DFT results

We ran ωB97M-V//ωB97X-D3(BJ) on the gas-phase dissociative ionization e⁻ + SiH2(CF3) → SiH(CF3)⁺ + H + 2 e⁻ (remark: not checked against measurements) and found that its minimum energy thermochemically required for the reaction at 0 K is 12.23 eV. We ran PBE0-D3(BJ)//ωB97X-D3(BJ) on the gas-phase ion-pair formation e⁻ + MoCl3(NCMe)2 → MoCl2(NCMe)2⁺ + Cl⁻ + e⁻ (NCMe: acetonitrile) (remark: not checked against measurements) and found that its minimum energy thermochemically required for the reaction at 0 K is 6.02 eV.